formula  symmetry  system  functional  remark  result
sublimation Zn2(C9H18NO)2(Et)2(s) → Zn2(C9H18NO)2(Et)2(g) (C9H18NO has SMILES CC1(C)CCCC(C)(C)N1[O-])  -  P-1 molecular solid, Z(prim) = 1, ordered approximant of a disordered structure  rev-vdW-DF2  this method missed its lab check on differences between like compounds; probably too high, as the crystal has no thermal expansion or disorder  sublimation entropy at 298 K and 1 bar 263 J/(mol K)
zinc-blende ZnSe  -  V_{Se}, total magnetization (μB): 1 for q = +1, 0 for q = 0  HSE06  one charge is never the lowest (negative U)  mass-weighted displacement ΔQ between the charge states (+1/0) 12.02 amu^½ Å; largest displacement of an atom between the charge states (+1/0) 0.86 Å
the aqueous cleavage of the Ga-N bond of GaF2(H2O)-NHGa(OH)2(H2O) (a cluster model of GaN) by acid hydrolysis with H3O⁺  -  3 further explicit waters, etchant at 1 mol/L, hydrolysis  PBE0-D3(BJ)/SMD//B3LYP-D4  this method missed its lab check; includes the metal's uptake of water; the metal may hold too few waters; forms with a further bridge, which can be much lower, were left out  Gibbs energy of the reactant complex relative to the separated reactants (25 °C) -10.7 kJ/mol; Gibbs energy of the transition state relative to the separated reactants (Ga-N breaks and H transfer, 25 °C) 57.3 kJ/mol; Gibbs energy of the product complex relative to the separated reactants (25 °C) -40.0 kJ/mol
Bi2O2Se (bismuth oxyselenide)  I4/mmm, tetragonal  decohesion between adjacent (001) planes, anti-ThCr2Si2-type structure, with a stepped cut in a cell of 3.89 × 7.79 Å  r²SCAN+rVV10 on r²SCAN geometries  not checked against measurements; the clean faces are a reconstruction, which may need heat to form; may depend on the slab's thickness  relaxed work of separation (both faces together, for the lowest structure found in r2SCAN) 1.319 J/m²
copper on Si sites in the tetragonal WSi2(110) / Ta-terminated WC-type TaN(0001) coincidence interface  -  area per solute 0.71 nm², supercell with 4:9 surface cells, rotation angle 0.2°, in-plane strains in TaN of 3.1% and 2.3%  RPBE  the same calculation in r2SCAN missed its lab check; an idealized interface, with no sites tried inside the TaN; the conductor would break within itself first  Rice-Wang change in the work of separation per solute atom (negative if embrittling) (solute on the TaN fracture surface) 0.48 eV
Ti2N  P42/mnm  B trapped at a vacancy of Ti  PBEsol on rescaled r²SCAN geometries  not checked against measurements  log10 of the vacancies per host atom needed to trap half of the B (100 °C) -6.2; log10 of the vacancies per host atom needed to trap half of the B (400 °C) -3.7; log10 of the vacancies per host atom needed to trap half of the B (800 °C) -2.4
amorphous InGaZnO_x (In/Ga/Zn molar ratio 1/1/2)  -  Zn atom (bonded to 4 O; to 3 O without the defect; 3.61 Å from the defect) at an O vacancy with one H 3.7 Å away (charge -1; as H on metal; the missing O was bonded to 2 Ga and 1 Zn; the metals nearest to the vacant site are Zn at 1.4 Å, In at 1.9 Å, Zn at 2.3 Å, Ga at 3.0 Å and Zn at 3.3 Å)  HSE06 on r²SCAN geometries  such values missed their lab check; a learned potential made the glass; metals trap two of the electrons, and in HSE06 such forms are almost never as stable as charge +1  quadrupole coupling C_Q of ⁶⁷Zn 28.8 MHz
gaseous MoO2(NH2NH)(acac)  -  acac: acetylacetonate  ωB97X-D3(BJ)  -  dipole moment 6.95 D
bond cleavage in H2O* to yield OH* and H* on Mo(110) with an acetylacetonate adlayer of 2.3 ligands nm⁻²  -  1.75 nm² cell, acac: acetylacetonate  RPBE//rev-vdW-DF2  not checked against measurements; the layer rearranges into a lower form than its reference; the layer has a lower arrangement that the search missed  reaction energy (each species adsorbed separately) -0.75 eV
clean (100) facet of the cubic polymorph of TaN (distorted structure)  -  surface N atom (bonded to H and Ta; 1.7 Å above the adsorbate-free surface's top heavy atom) beside reacted H2Se (split into HSe (on Ta) and H (on N)), surface coverage 0.65 nm⁻²  RPBE ΔSCF on r²SCAN+rVV10 geometries  its lab check passed, but had no case like this; the thin slab distorts; the surface is metastable, as it has a lower form; the slab is probably too thin, so it may be 0.4 eV off; other products may be lower  core-level N 1s binding energy (from the Fermi level, calibrated to one measured line) 396.90 eV; core-level N 1s binding-energy shift (relative to the substrate's own line) -1.55 eV
elementary step Rh(cyclo[CCH2CH2CHCHCH2CH2CH])(ads) → Rh(ads) + cyclo[CCH2CH2CHCHCH2CH2CH](ads) on the Rh(100) surface  -  -  harmonic transition-state theory on optB88-vdW//rev-vdW-DF2  the same calculation in rev-vdW-DF2 missed its lab check on barriers  log10 of the forward rate constant in s⁻¹ (200 °C) 2.3; log10 of the forward rate constant in s⁻¹ (300 °C) 4.3; log10 of the forward rate constant in s⁻¹ (400 °C) 5.6; log10 of the backward rate constant in s⁻¹ (300 °C, per site at unit coverages) 5.4
Ge(GeH3)(OH)F-GeH3 (solvent: water)  -  prior to attack on the bond marked by the dash  B3LYP-D4/C-PCM  -  Ge-Ge distance (bond to the leaving group) 2.445 Å
clean Ta(110)  -  C atom (in CH3Ga; bonded to 3 H and Ga) of reacted GaMe3 (split into CH3Ga (on Ta) and 2 × CH3 (on Ta)), surface coverage 0.81 nm⁻²  r²SCAN ΔSCF on r²SCAN+rVV10 geometries  not checked against measurements; other products may be lower  initial-state part of the C 1s shift (relative to C bonded to 3 H and Ga in gaseous GaMe3, after adding the adsorbate-free surface's work function) 1.14 eV
hydroxylated α-Al2O3(0001) (15.3 bridging OH/nm²)  -  band of the torsion of CH3 bonded to Si (mixed with the skeletal bend at OH bonded to two Al; skeletal bend at Al bonded to six O; 4 modes per cell) at the reacting site before the step O-SiMe3* + AlMe3 → O-AlMe2* + SiMe4 (earlier: SiMe3(NMe2) binds at O-H and loses NMe2 as HNMe2), in-plane cell area of 1.4 nm²  r²SCAN+rVV10  not checked against measurements; less sure, as it couples to atoms that were held  infrared intensity (per cell, field normal to the surface) 12 km/mol
In-Ga-O in the amorphous phase (In:Ga at. ratio 1:2)  -  O atom (bonded to 3 Ga; 3.14 Å from the defect) at an O vacancy holding two H (charge +2; as one H on metal and a hydroxyl; the missing O was bonded to 2 In and 1 Ga; nearest metals Ga at 1.9 Å, In at 2.3 Å, In at 2.4 Å, In at 3.4 Å and Ga at 3.5 Å)  LAK on r²SCAN geometries  such values missed their lab check; a learned potential made the glass; includes a lasting rearrangement of the glass  quadrupole coupling C_Q of ¹⁷O 5.10 MHz
P on Si's site near the interface of HfO2/SiO2 on Si(001)  -  d = 2.1 Å into Si, interface 1: upper Si(001)/SiO2  TASK  one site in one model; shallow levels aren't counted; includes a wider rearrangement of the stack  stable charge with the Fermi level at the VBM of Si 1 e; stable charge with the Fermi level at the CBM of Si 0.00 e